Q: What does HSE06 on r²SCAN geometries give for an O atom (bonded to 2 In and 2 Zn; 3.05 Å from the defect) at an O vacancy holding one H (charge +1; as H on metal; the missing O was bonded to 2 In and 1 Ga; nearest metals Ga at 1.8 Å, In at 2.0 Å, In at 2.4 Å, Zn at 3.2 Å and Zn at 3.3 Å) in non-crystalline InGaZnO4 formed by cooling at 3 kelvin per picosecond (remark: such values missed their lab check; a learned potential made the glass)?
A: The ¹⁷O NMR quadrupolar coupling parameter C_Q is 2.89 MHz.